the gas-phase dissociative electron attachment e⁻ + AlHMeCl → AlMeCl + H⁻
functional: r²SCAN-D4//ωB97X-D3(BJ)
remark: not checked against measurements
0 K thermochemical limit for the reaction: 2.72 eV

the gas-phase reaction Cu(nacnac)(N2) → Cu(nacnac) + N2, nacnac: N,N'-dimethyl-2,4-pentanediiminato
functional: PBE0-D3(BJ)
remark: this method missed its lab check
ΔH_diss(298 K) of the bond: 62.0 kJ mol⁻¹
reaction entropy at a temperature of 298 K and a pressure of 1 bar: 138 J/(mol K)

ZrMoGe (space group Pnma), c > a > b
functional: r²SCAN
lattice parameter a: 7.029 Å
unit-cell parameter b: 3.573 Å
length of lattice vector c: 8.344 Å

interstitial H near the interface of Si3N4 on the polar faces of Al0.25Ga0.75N, 5.8 Å into the Al0.25Ga0.75N from interface 2, the N face, (000-1), of Al0.25Ga0.75N against Si3N4, bonded to 1 N at charge +1, bonded to 3 Al at charge -1
functional: TASK
remark: one site in one model; a metastable level in HSE06; the H stays a proton, with its electrons on the stack's own atoms; its depth differs with its charge; the same calculation in HSE06 missed its lab check
trap energy ET − EV for the 0/-1 transition, with respect to the Al0.25Ga0.75N valence band: 1.19 eV

a single In adatom on Si(111), with one H on each top Si atom
functional: transition-state theory on HSE06//r²SCAN+rVV10 with r²SCAN+rVV10's prefactor
remark: the same calculation in r2SCAN+rVV10 missed its lab check on barriers; a lower site between the capping atoms may have been missed; the program warned about an electronic state
single-path hopping rate in the most favorable direction at 25 °C: 7.9e+09 s⁻¹
single-path hopping rate in the most favorable direction at 100 °C: 2e+10 s⁻¹

amorphous In-Ga-Zn oxide (In:Ga:Zn = 2:1:1), O atom (bonded to 2 In and 1 Zn; 2.82 Å from the defect) at an O vacancy holding one H (charge +1; as H on metal; the missing O was bonded to 1 In, 1 Ga and 1 Zn; nearest metals Ga at 1.8 Å, In at 2.3 Å, Zn at 2.6 Å, Ga at 3.3 Å and Zn at 3.5 Å)
functional: r²SCAN
remark: not checked against measurements; a learned potential made the glass; without the cell's charged background, about 0.2 eV higher per unit of positive charge; with the core hole its sign may differ
initial-state O 1s core-level binding energy shift relative to the O average in the defect-free film: 0.22 eV
defect-induced initial-state shift in the O 1s binding energy of the same atom: 0.33 eV

amorphous SiO2 with 4.1 OH per nm², reaction [C2H3O2]* + WF6 → F* + [C2H3O2]WF5 at a full inhibitor layer of acetic acid (bound by AcOH + OH* → C2H3O2* + H2O; 3.4 per nm²), 1.45 nm² cell
functional: ωB97M-V//r²SCAN+rVV10
remark: not checked against measurements; an unconfirmed saddle; one patch of a glass that a learned potential made; the slab has a lower form
transition-state level, with the zero of energy at the separated reactants: 0.90 eV
ΔE‡ (from the adsorbed state): 1.33 eV

reaction 1/2 [Al(N(CH3)2)3]2(g) + 1/3 [CuI]3(g) → Cu(s) + Al(N(CH3)2)2I(g) + CH3NCH2(g) + 1/2 H2(g)
functional: optB88-vdW//rev-vdW-DF2
remark: this method missed its lab check, putting depositions too far uphill
reaction energy from total electronic energies: 1.60 eV
ΔrG at 200 °C, pi = 1 bar for every gas: 0.07 eV
ΔrG at 300 °C, pi = 1 bar for every gas: -0.20 eV
ΔrG at 400 °C, pi = 1 bar for every gas: -0.48 eV

unsupported (110) nanosheet comprising 8 cationic layers of orthorhombic Pca21-ZrO2, bulk P along [001], HF surface density of 1 per 37 Å² on each of the two faces
functional: one-shot HSE06 on r²SCAN+rVV10 orbitals and geometries
remark: not checked against measurements; sensitive to the arrangement of H
shift in bulk-based ionization potential from the bare-slab value (averaged over both surfaces): 1.42 eV

InGaZnO4 (amorphous, low density, 5.53 g/cm³), In atom (bonded to 6 O; 2.79 Å from the defect) at interstitial H (charge +1; as a hydroxyl; nearest metals Zn at 2.5 Å, Ga at 2.7 Å, In at 2.8 Å, Zn at 2.9 Å and Zn at 3.0 Å)
functional: HSE06 on r²SCAN geometries
remark: such values missed their lab check, which had only other elements; a learned potential made the glass
nuclear quadrupole interaction constant C_Q(¹¹⁵In): -253 MHz

neutral Lu atom interacting with a neutral Hf atom in vacuum, state: lowest found, energy reference: free atoms
functional: scalar-relativistic Hartree-Fock
remark: not checked against measurements
interaction energy at a separation of 0.9 Å: 431.5 eV
interaction energy at a separation of 1 Å: 259.6 eV

BN (space group F-43m), O on N's site next to O on N's site, in its lowest form at each charge
functional: DD-r²SCAN
remark: not checked against measurements
relaxation volume in charge state 0: 4.0 Å³
min. slope of formation energy vs. (001) biaxial tensile strain across orientational variants of the defect, charge 0: -254 meV/%
largest (most positive or least negative) strain derivative of the formation energy among defect orientations, (001) biaxial tension, q = 0: 24 meV/%
dE_f/dε for uniaxial stress ∥ [110] (ε > 0 in tension, q = 0, min. over orientations): -309 meV/%
strain sensitivity of the defect formation energy under [110] uniaxial tensile stress, signed maximum over orientations (q = 0): 53 meV/%